Calculated properties

At the DFT-PBEsol level, the band of the rock of CH3 bonded to N (the 2nd highest in wavenumber of 3 such; 3 modes per cell) at the reacting site after the step O-H* + Hf(NMe2)4 → O-Hf(NMe2)3* + HNMe2 on β-Si3N4(0001) surface terminated with 6.0 OH and 6.0 NH per nm² (1.5 nm² cell) (remark: not checked against measurements; the product may have lower forms) shows a surface-normal component of the infrared intensity per cell of 2.8 km/mol. According to rev-vdW-DF2, the band of the Si-O stretch of OH bonded to Hf and Si (one mode per cell) at the reacting site before the step O-HfCl2(OH)* + H2O → O-HfCl(OH)2* + HCl (earlier: HfCl4 binds at O-H and loses Cl as HCl, then H2O replaces the grafted group's Cl with OH, releasing HCl) on OH-terminated α-cristobalite SiO2(101) with 4.9 single Si-OH groups per nm² (1.6 nm² cell) (remark: not checked against measurements) has a surface-normal component of the infrared intensity per cell of 30 km/mol. According to DFT-PBEsol, the band of the antisymmetric deformation of CH3 bonded to N (mixed with the umbrella of CH3 bonded to N; the higher in wavenumber of 2 such; 16 modes per cell) at the reacting site after the step Hf(NMe2)4 → Hf(NMe2)3* + NMe2* on Ru(0001) with hcp-site O at one-quarter-monolayer coverage in a (2×2) arrangement (1.0 nm² cell) (remark: not checked against measurements; the product may have lower forms) has a surface-normal component of the infrared intensity per cell of 13 km/mol. According to r2SCAN+rVV10, the band of the bend of CH bonded to two C and Ru (mixed with the C-C stretch of CH bonded to two C and Ru; the 2nd highest in wavenumber of 5 such; 2 modes per cell) at the reacting site after the step Si-H* + Ru(EtCp)(dmpd) → Si-Ru(EtCp)* + Hdmpd (dmpd = 2,4-dimethylpentadienyl) on H-passivated Si(100)-2×1 surface made up of H–Si–Si–H dimers (1.2 nm² cell) (remark: not checked against measurements; the product may have lower forms) has a surface-normal component of the infrared intensity per cell of 0.3 km/mol. At the r2SCAN+rVV10 level, the band of the symmetric Mo-F stretch of F bonded to Mo and W (mixed with the W-F stretch of F bonded to Mo and W; one mode per cell) at the reacting site after the step MoF6 → MoF5* + F* on pristine W(110) slab (1.1 nm² cell) (remark: not checked against measurements; the product may have lower forms) shows a surface-normal component of the infrared intensity per cell of 2.8 km/mol. At the r2SCAN+rVV10 level, the band of the rock of CH3 bonded to Al (the 2nd highest in wavenumber of 3 such; 4 modes per cell) at the reacting site after the step O-SiMe3* + Al2Me6 → O-Al2Me5* + SiMe4 (earlier: SiMe3(NMe2) binds at O-H and loses NMe2 as HNMe2) on hydroxylated α-Al2O3(0001), with 15.3 bridging OH per nm² (1.4 nm² cell) (remark: not checked against measurements; the product may have lower forms) shows a surface-normal component of the infrared intensity per cell of 110 km/mol. At the r2SCAN+rVV10 level, the band of the wag of H bonded to B and Si (mixed with the motion of the slab's own bonds; twist of BH2 bonded to two Si; one mode per cell) at the reacting site after the step B2H6(g) → BH3* + BH3(g) (at the two atoms of one dimer (bare Si and bare Si)) on H/Si0.25Ge0.75(001)-(2×1) (covered except at the reacting site) (2.5 nm² cell) (remark: not checked against measurements; the product may have lower forms) shows a surface-normal component of the infrared intensity per cell of 0.0 km/mol. According to rev-vdW-DF2, the band of the symmetric C-H stretch of CH3 bonded to C (one mode per cell) at the reacting site after the step O-H* + AlEt3 → O-AlEt2* + C2H6 on hydroxylated m-HfO2(-111) surface (OH coverage: 2.3 nm⁻² terminal, 2.3 nm⁻² bridging) (1.3 nm² cell) (remark: not checked against measurements; the product may have lower forms) has a surface-normal component of the infrared intensity per cell of 2.0 km/mol. According to DFT-PBEsol, the band of the scissor of SiH2 bonded to N and O (one mode per cell) at the reacting site before the step O-SiH2(NHtBu)* + H2O → O-SiH2(OH)* + tBuNH2 (earlier: SiH2(NHtBu)2 binds at O-H and loses NHtBu as tBuNH2) on a-InGaZnO4 (6.9 OH/nm²) (1.2 nm² cell) (remark: not checked against measurements; one small patch, and a learned potential made the glass) has a surface-normal component of the infrared intensity per cell of 1.2 km/mol. According to r2SCAN+rVV10, the band of the bend of OH bonded to two Zr (the lower in wavenumber of 2 such; one mode per cell) at the reacting site before the step O-H* + O-HfCl3* → (O)2HfCl2* + HCl (earlier: HfCl4 binds at O-H and loses Cl as HCl) on ZrO2(-111) (monoclinic, hydroxylated, 4.5 bridging OH/nm²) (1.3 nm² cell) (remark: not checked against measurements) has a surface-normal component of the infrared intensity per cell of 15 km/mol. According to DFT-PBEsol, the band of the skeletal bend at Hf bonded to three N and O (mixed with the torsion of CH3 bonded to N; skeletal bend at N bonded to two C and Hf; one mode per cell) at the reacting site after the step O-H* + Hf(NMe2)4 → O-Hf(NMe2)3* + HNMe2 on Si0.5Ge0.5(100), dimers OH-terminated on Si and H-terminated on Ge, alternating sides along the row (1.2 nm² cell) (remark: not checked against measurements; one random arrangement of the alloy; the product may have lower forms) has a surface-normal component of the infrared intensity per cell of 3.6 km/mol. At the rev-vdW-DF2 level, the band of the C-C stretch of CH bonded to two C and Ru (mixed with the bend of CH bonded to two C and Ru; the lower in wavenumber of 2 such; 5 modes per cell) at the reacting site after the step Ru(EtCp)2 → C14H17Ru* + H* (Ru(EtCp)2 dissociates at a C-H bond of an ethyl's CH3) on bare Ir(111) (1.0 nm² cell) (remark: not checked against measurements; the product may have lower forms) shows a surface-normal component of the infrared intensity per cell of 0.9 km/mol.